Calculations on diffusion of the O interstitial or interstitialcy along the Σ17 (410)[001] symmetric tilt grain boundary in rock-salt TiN with RPBE (remark: not checked against measurements) yield an E<sub>segr</sub> vs the same defect in bulk TiN (<0 = bound) of -5.63 eV.